Calculations on Si: silicon with 3 N and 1 Si added, in charge state +1, structure c4c390 with PBEsol yield an energy relative to the starting structure of -0.36 eV.